Simulation summary

gas-phase ion-pair dissociation e⁻ + GeH$_{2}$(NH$_{2}$)$_{2}$ → GeH(NH$_{2}$)$_{2}$⁺ + H⁻ + e⁻ by r2SCAN-D4//ωB97X-D3(BJ) (remark: not checked against measurements) → reaction threshold energy from thermochemistry at 0 K 8.97 eV
non-crystalline In–Ga–Zn oxide with [In]:[Ga]:[Zn] = 2:2:1, Ga atom (bonded to 5 O; 3.38 Å from the defect) at interstitial H (charge -1; as a hydroxyl; nearest metals Ga at 2.4 Å, In at 2.6 Å, In at 2.7 Å, In at 3.2 Å and In at 3.2 Å) by HSE06 on r2SCAN geometries (remark: such values missed their lab check; a learned potential made the glass; metals trap two of the electrons, and in HSE06 such forms are almost never as stable as charge +1; includes a lasting rearrangement of the glass) → C_Q (e²qQ/h) of ⁷¹Ga -12.0 MHz
beta-silicon nitride, boron-carbon pair (BSi–CN), most stable geometry for each charge state by HSE06 (remark: not checked against measurements) → formation energy relative to the unstrained crystal at -1.5% hydrostatic volume strain, defect charge 0 -146 meV, formation energy relative to the unstrained crystal at +1.5% hydrostatic volume strain, defect charge 0 134 meV, ΔE$_{form}$ (-2% biaxial strain, (001) plane, q = 0) 40 meV, ΔE$_{form}$ (+2% biaxial strain, (001) plane, q = 0) -162 meV, change in defect formation energy at -1% strain under uniaxial stress along [100] for charge state 0, most favorable orientation 6 meV, change in defect formation energy at +1% strain under uniaxial stress along [100] for charge state 0, most favorable orientation -25 meV
gaseous Cu(vtms), name: (vinyltrimethylsilane)copper by binary-encounter-Bethe (BEB) theory on Hartree-Fock orbitals with an ωB97M-V threshold (remark: not checked against measurements; Hartree-Fock's electronic state may differ from DFT's) → total ionisation cross section σ$_{ion}$ for 50 eV electrons 17.6 Å², total ionisation cross section σ$_{ion}$ for 70 eV electrons 18.7 Å², total ionisation cross section σ$_{ion}$ for 100 eV electrons 18.4 Å², total ionisation cross section σ$_{ion}$ for 200 eV electrons 15.2 Å², total ionisation cross section σ$_{ion}$ for 500 eV electrons 9.36 Å², total ionisation cross section σ$_{ion}$ for 1000 eV electrons 5.84 Å²
gas-phase dissociative electron attachment e⁻ + BH(OMe) → BH + OCH3⁻ by CCSD(T)//ωB97X-D3(BJ) (remark: not checked against measurements) → reaction threshold energy from thermochemistry at 0 K 3.45 eV
hcp Ru(0001) / 7 atomic planes of N-terminated rock-salt TiN(111) / CsCl-type RuAl(110) junction, bottom/middle/top, surface cell ratio 12:10:6, ε$_{max}$ = 3.8%, in-plane rotation of close-packed rows between adjacent crystals 27° (lower interface), 21° (upper interface) by r2SCAN (remark: this method missed its lab check; an idealized interface; it has moments that may be an artifact) → work of adhesion W$_{ad}$ between the bottom Ru layer and the TiN 2.73 J/m^2, work of adhesion at the upper TiN/RuAl interface 2.75 J/m^2
O$_{2}$ on hydroxylated monoclinic HfO$_{2}$($\bar{1}$11) with 2.3 terminal and 2.3 bridging OH per nm², molecular adsorbate, areal density 0.76 nm⁻² by r2SCAN+rVV10 → adsorption-induced deformation energy of the surface 0.01 eV, adsorbate strain energy (distortion/interaction analysis) 0.00 eV, interaction energy between the distorted adsorbate and distorted surface -0.31 eV, change in nonlocal dispersion energy on adsorption -0.14 eV, ΔZPE of adsorption 0.03 eV, highest harmonic vibrational frequency of the adsorbate 1613 cm^-1
clean platinum (111) surface, reaction BuSH → SBu* + H* (by S-H scission; BuSH = butanethiol), 1.07 nm² supercell, gas pressure 10 Pa by transition-state theory on optB88-vdW//r2SCAN+rVV10 (remark: r2SCAN+rVV10 missed its lab check on sticking probabilities; its electronic state is in doubt) → log10 of the site-normalised net rate (s⁻¹) at 150 °C, parallel reactions not considered 4.4, log10 of the site-normalised net rate (s⁻¹) at 250 °C, parallel reactions not considered 4.4, log10 of the site-normalised net rate (s⁻¹) at 350 °C, parallel reactions not considered 4.3, log10 of the site-normalised net rate (s⁻¹) at 450 °C, parallel reactions not considered 4.3
polar orthorhombic (Pca21) ZrO2 with Gd on 6.25% of the cation sites, Ti on 3.12% of the cation sites and compensating vacancies on 1.56% of the O sites, stress-free, one quasi-random Zr29Gd2TiO63 cell, uniform polarization reversal with the polar and spacer layers swapping roles by HSE06 on r2SCAN+rVV10 geometries (remark: not checked against measurements) → energy barrier to polarisation reversal, ΔE$_{b}$ 20.8 meV per formula unit
amorphous InGaZnO4 of low density (5.53 g/cm³), O atom (bonded to 2 In and 1 Zn; 3.96 Å from the defect) at interstitial H (charge -1; as H on metal; nearest metals Ga at 1.5 Å, Ga at 2.5 Å, Zn at 2.8 Å, Ga at 3.3 Å and Ga at 3.4 Å) by LAK on r2SCAN geometries (remark: such values missed their lab check; a learned potential made the glass; usually not the lowest form at this charge; includes a lasting rearrangement of the glass) → ¹⁷O quadrupole coupling C_Q (eQV_zz/h) 4.53 MHz
an isolated pair of neutral Se and Hf atoms, lowest electronic state found, head-on collision, by centre-of-mass energy by scalar-relativistic r2SCAN (remark: not checked against measurements) → distance of closest approach r$_{0}$ at E = 1000 eV 0.670 Å, distance of closest approach r$_{0}$ at E = 3000 eV 0.4943 Å
Si(110) surface with all other sites capped by H, band of the Si-H stretch of SiH bonded to three Si (one mode per cell) at the reacting site after the step Si2H6(g) → Si2H5* + H* (at two bonded surface atoms (bare Si and bare Si)), supercell cross-section 1.3 nm² by rev-vdW-DF2 (remark: the product may have lower forms) → average length of the stretching bonds 1.509 Å
bare Cu(111), reaction Ru(tmm)(CO)3 → Ru(tmm)(CO)2* + CO* (Ru(tmm)(CO)3 = tricarbonyl(trimethylenemethane)ruthenium) at a full inhibitor layer of 2,2,6,6-tetramethyl-3,5-heptanedione (enol) (bound by Hthd → C11H19O2* + ½ H2; 1.3 per nm²), less one molecule per cell,, 1.48 nm² cell by r2SCAN+rVV10 (remark: an unconfirmed saddle; the inhibitors move aside, over an unknown barrier) → Bader charge of the reacting Cu atom at the transition state 0.13 e, Bader charge of the reacting Ru atom at the transition state 0.61 e, Bader charge of the reacting C atom at the transition state 0.75 e
Ga dangling bond (backed by three N) with added Cl near the interface of Al2O3 on Al0.25Ga0.75N(0001), Ga-face Al$_{0.25}$Ga$_{0.75}$N(0001)/Al$_{2}$O$_{3}$, interface no. 1, 0.8 Å on the Al$_{0.25}$Ga$_{0.75}$N side by HSE06 (remark: one site in one model; the site was built around H, so may be tight; a lower structure may be missing; not checked against measurements) → E$_{b}$(Cl) at constant q = +1 (vs. free Cl atom, E$_{b}$ > 0 means bound) 0.04 eV, E$_{b}$(Cl) at constant q = 0 (vs. free Cl atom, E$_{b}$ > 0 means bound) 2.91 eV, chlorine binding energy referenced to the isolated atom (Fermi energy at the center of the Al$_{0.25}$Ga$_{0.75}$N bandgap, positive if favorable) 1.77 eV, binding energy with respect to free atomic chlorine for a Fermi level at the Al$_{0.25}$Ga$_{0.75}$N conduction-band edge (positive means favourable) 2.62 eV
non-crystalline Ga$_{2}$O$_{3}$, O atom (bonded to 3 Ga at 1.87 to 2.15 Å), undefected host, quenched structure no. 2 by r2SCAN (remark: such values missed their lab check; a learned potential made the glass) → ¹⁷O quadrupole coupling C_Q (eQV_zz/h) 5.01 MHz, EFG asymmetry parameter η 0.05
reaction CCHCHCCHC* → CHCCHCHC* + C* on Rh(111) precovered with 4.0 CO per nm², cell cross-section 1.01 nm^2 by RPBE//rev-vdW-DF2 (remark: not checked against measurements) → reaction energy relative to isolated adsorbed species, without coadsorbate interactions 0.08 eV
rocksalt MgO/BeO (111) superlattice, 4 and 2 cation planes in turn, stress-free, space group Cm, pseudocubic axes a ≤ b ≤ c, single domain at 0 K and fixed strain by PBEsol (remark: not checked against measurements; the rock-salt cell is partly reconstructed; functionals give different space groups; r2SCAN+rVV10 misses the rise in permittivity seen in real (Be,Mg)O films) → directionally averaged static relative permittivity ε$_{r}$ 10.9, static dielectric constant perpendicular to the layers 10.2, static ε$_{r}$ (E ∥ a) 10.2, static ε$_{r}$ along b 10.4, static dielectric tensor component ε$_{cc}$ 12.0
gas-phase EI fragmentation SF$_{4}$ + e⁻ → [SF$_{3}$]⁺ + F + 2e⁻ by B2GP-PLYP-D3(BJ)//ωB97X-D3(BJ) (remark: not checked against measurements) → reaction threshold energy from thermochemistry at 0 K 12.26 eV
SiO2 on Si(001) (model 3), Si atom (bonded to 1 O at 1.64 Å and 3 Si at 2.33 to 2.35 Å; 2.9 Å from the defect's centre; 2.4 Å into the Si from the interface) at a regular Si-Si bond with added F (charge 0; spin moment 1 μB; 0.5 Å into the Si from the interface) in a stack by PBEsol ΔSCF on HSE06 geometries (remark: atoms' shifts narrowly missed their lab check; one small model of the interface; the mean of any spin-split line; the passivant doesn't stay bonded at the defect; the named bond stays whole, and another breaks; the frozen core made Si's shifts 12% too large in test molecules) → Si 2p binding energy minus its mean over interior atoms of the silicon without the defect 0.49 eV
amorphous SiO2, one CO molecule, at one cell's lowest site, centred 3.05 Å from the nearest atom of the undisturbed glass, closest contact C to O 2.99 Å by PBE0-D3(BJ) on r2SCAN+rVV10 geometries (remark: not checked against measurements; a learned potential made the glass) → E(host + dissolved gas) − E(host) − E(free gas) -0.26 eV
single fluorine atom substituted into the palladium lattice 3.9 Å beneath the (100) face by rev-vdW-DF2 (remark: this method missed its lab check on pure metals) → F-for-Pd substitutional energy with μ(F) = E(HF, gas) − ½E(H$_{2}$, gas) and μ(Pd) = E(solid Pd) per atom 2.64 eV
InMe2Cl adsorbed on hydroxylated α-Al2O3(0001), with 15.3 bridging OH per nm², coverage 0.73 per nm², intact by r2SCAN+rVV10 (remark: not checked against measurements; counts from the monomer, though the vapour can be largely dimers) → adsorbate binding energy E$_{b}$ (more negative = stronger binding) -1.70 eV
monoclinic ordered Hf$_{0.5}$Zr$_{0.5}$O$_{2}$ in Pc, copper atom occupying a hafnium lattice site (CuHf), polar orthorhombic phase, Hf and Zr in alternate (001) planes, charge +2, spin 3/2, about C1 symmetry, nucleus: O with 1 Zr at 2.22 Å, 1 Hf at 2.25 Å and 1 O at 2.50 Å, with the most spin by r2SCAN on HSE06 geometries (remark: a lower, rearranged state exists) → electric quadrupole interaction constant eQV_zz/h of O-17 -14.4 MHz, atomic spin population (Voronoi partitioning) 0.883 electrons
reaction Ir(PF$_{3}$)$_{4}$* → Ir(PF$_{3}$)$_{3}$* + PF$_{3}$* on Si-terminated IrSi(011) (axes b < a < c) by optB88-vdW//rev-vdW-DF2 (remark: the same calculation in rev-vdW-DF2 missed its lab check) → activation barrier relative to the adsorbed reactant 0.25 eV